First-principles data

strontium ruthenium copper antimonide (Sr$_2$Ru$_4$CuSb$_3$) (P$\bar{4}$m2, No. 115) | DFT (PBEsol) | theoretical band gap 0.00 eV
TaV3Cu2 (Pm) | DFT (PBEsol) | cell volume per atom 13.3 Å³ per atom
potassium lithium uranium oxide (K$_2$Li$_4$UO$_6$) (P$\bar{3}$m1, No. 164) | MN12-SX | theoretical band gap 4.12 eV
sodium gold carbide (NaAuC$_2$) (P4/mmm, No. 123), (001) in-plane biaxial strain of +1% | DFT (PBEsol) | cell volume per atom 18.3 Å³ per atom